Calculated properties

| Crystal | Space group | Functional | Hole mass (harmonic mean over directions) [m_e] |
|---|---|---|---|
| hexagonal Ba₂Cl₆Sr | P6̄2m, hexagonal | rSCAN | 1.214 |